Ba₂O₆SrW (R3̄), electron carriers by HSE06 with spin–orbit coupling -> thermopower S with 1e+18 carriers/cm³ at 600 K -677 μV/K, thermopower S with 1e+19 carriers/cm³ at 600 K -479 μV/K, thermopower S with 1e+20 carriers/cm³ at 600 K -284 μV/K, thermopower S with 1e+21 carriers/cm³ at 600 K -114 μV/K